First-principles data

LiRhTiO$_4$ [Imma, orthorhombic] by r²SCAN => heat of formation -2.28 eV atom⁻¹
Cs$_2$Ta$_2$VO$_8$ [P4bm, tetragonal] by r2SCAN+U => heat of formation -2.68 eV atom⁻¹
K$_2$LiVCl$_6$ [C2/m, monoclinic] by r2SCAN+U+rVV10 => heat of formation -1.94 eV atom⁻¹
NiBe [Pm-3m] by r2SCAN+rVV10 => heat of formation -0.46 eV atom⁻¹